DFT results

[rev-vdW-DF2] Al(C2H5)(dmap) adsorbed on Al-terminated θ-CuAl2(001), dmap: 1-dimethylamino-2-propoxide: shortest bond from adsorbate Al to surface Al = 2.60 Å, shortest bond from adsorbate O to surface Al = 1.90 Å, Al-C bond length within the adsorbate = 2.00 Å, longest C-C bond length within the adsorbate = 1.54 Å, Al-O bond length within the adsorbate = 1.89 Å, C-O bond length within the adsorbate = 1.45 Å